Simulation summary

ZnHfO3 (R-3) by GGA-PBEsol => D_calc 8.494 g/cm3, average nearest-neighbour interatomic distance 2.028 Å, a-axis lattice constant 5.321 Å, unit-cell parameter c 13.96 Å, average nearest-neighbor distance around Hf (CN = 6) 2.081 Å
AgCu7 (I4/mmm), (100) surface, 9.1 Å film by HSE (remark: doubtful: it includes the strain energy of another functional's geometry) => surface energy 1.25 J/m2
tetragonal BiSr3S4 (I4/mmm), (100) face, 6.0 Å slab by HSE => density of electronic states g(E) within roughly 0.2 eV on either side of the Fermi level 0.277 states/eV per atom
Ti4N3 (R-3m) by r²SCAN => volume 10.7 Å3/atom